Computed values

Q: What does r2SCAN+rVV10 give for the reaction MoO2Br* + H2 → MoHO2* + HBr on TiN(111) with 1 ML of O in the next N positions and H on 1/3 of the O, holding the O-MoO2Br* left by O-H* + MoO2Br2 → O-MoO2Br* + HBr (0.93 nm² supercell) (remark: not checked against measurements; a structure isn't fully relaxed)?
A: The reaction energy with the products still adsorbed, referenced to the separated reactants is 1.17 eV, the overall reaction energy, separated reactants to separated products is 1.50 eV and the E_des of the gaseous product is 0.33 eV.

Q: What does transition-state theory on optB88-vdW//r2SCAN+rVV10 give for the reaction O-H* + HfCl4 → O-HfCl3* + HCl at a full inhibitor layer of imidazole (bound by imidazole + OH* → C3H3N2* + H2O; 3.3 per nm²) on non-crystalline HfO2 with 6.7 surface OH groups per square nanometer (surface cell area 1.19 nm², p = 10 Pa) (remark: not checked against measurements; an unconfirmed saddle; one patch of a glass that a learned potential made; with estimated vibrations)?
A: The Arrhenius activation energy of the reaction from the adsorbed state at 250 °C is 1.28 eV, the log10 of the surface reaction rate constant relative to the adsorbed state, k in s⁻¹, T = 250 °C is 0.8 and the log10 of the backward rate constant (s⁻¹) at 250 °C is 9.1.

Task: estimate the transition-state theory on optB88-vdW//r2SCAN+rVV10 result for the reaction MoO2Cl2 → MoO2Cl* + Cl* at a full inhibitor layer of butanethiol (bound by BuSH → C4H9S* + ½ H2; 6.1 per nm²) on bare W(110) slab (surface cell area 1.48 nm², p = 10 Pa) (remark: not checked against measurements; from a constrained structure, not a true saddle; the adsorbed precursor is ionized, so this holds only at about one per cell; the inhibitors move aside, over an unknown barrier; the top may be a constrained point on the way into the layer; with estimated vibrations).
Answer: log10 of the surface reaction rate constant relative to the adsorbed state, k in s⁻¹, T = 400 °C -8.7

Task: estimate the transition-state theory on optB88-vdW//r2SCAN+rVV10 result for the reaction CoCp2 → C10H9Co* + H* (by C-H scission, and then H2O leaves to the gas, taking the surface's OH with it; CoCp2 = bis(cyclopentadienyl)cobalt) on disordered RuO2 layer on Ru(0001), with 3.8 OH per nm² (a model of ruthenium's native oxide) (surface cell area 1.57 nm², p = 10 Pa) (remark: r2SCAN+rVV10 missed its lab check on sticking probabilities; crowded by its periodic images; its electronic state is in doubt; one patch of a glass that a learned potential made; the adsorbed molecule is an ion).
Answer: Arrhenius activation energy of the reaction from the adsorbed state at 250 °C 1.35 eV and log10 of the surface reaction rate constant relative to the adsorbed state, k in s⁻¹, T = 250 °C -0.9

Task: estimate the HSE06-D3(BJ)//r2SCAN+rVV10 result for the reaction Ge-H* + MoO2Cl2 → Ge-MoO2Cl* + HCl on Si0.5Ge0.5(100) with Si–Ge dimers each carrying OH on the Si and H on the Ge, the OH alternating sides along the row (1.22 nm² supercell) (remark: not checked against measurements; one random arrangement of the alloy).
Answer: annealed-surface reaction energy, separated reactants to separated products -0.25 eV

Q: What does r2SCAN+rVV10 give for tetrakis(dimethylamido)hafnium adsorbed on a full inhibitor layer of bis(dimethylamino)dimethylsilane (bound by SiMe2(NMe2)2 + H* → SiC4H12N* + C2H7N; 2.0 per nm²), less one molecule per cell, on amorphous MoO3 surface bearing 4.1 OH groups per square nanometer, a model of the native oxide on Mo metal (1.46 nm² supercell) (remark: one patch of a glass that a learned potential made)?
A: The d(Hf_ads–O_surf), shortest is 2.14 angstrom, the precursor Hf height relative to the top of the undisturbed layer (highest heavy atom) is -0.3 angstrom and the net Bader charge of the adsorbed molecule is 0.88 e.

Q: What does rev-vdW-DF2//r2SCAN+rVV10 give for the reaction CoCp(CO)2 → Co(C5H5)(CO)* + CO* (CoCp(CO)2 = dicarbonyl(cyclopentadienyl)cobalt) on bare Mo(110) (1.12 nm² cell) (remark: r2SCAN+rVV10 missed its lab check on barriers; a structure isn't fully relaxed; the adsorbed molecule has a nearly broken bond)?
A: The activation barrier from the adsorbed state is 0.51 eV.

Task: estimate the HSE06-D3(BJ)//r2SCAN+rVV10 result for the reaction [C4H12NSi]* + RuCpEt(CO)2 → [C4H12NSi]Ru(C5H5)Et(CO)* + CO (RuCpEt(CO)2 = dicarbonyl(cyclopentadienyl)(ethyl)ruthenium) at a full inhibitor layer of bis(dimethylamino)dimethylsilane (bound by SiMe2(NMe2)2 + H* → SiC4H12N* + C2H7N; 2.1 per nm²) on non-crystalline SiO2 with 4.1 surface OH groups per square nanometer (1.45 nm² supercell) (remark: not checked against measurements; one patch of a glass that a learned potential made; the slab has a lower form).
Answer: reaction energy with the products still adsorbed, referenced to the separated reactants 0.90 eV and overall reaction energy, separated reactants to separated products 1.09 eV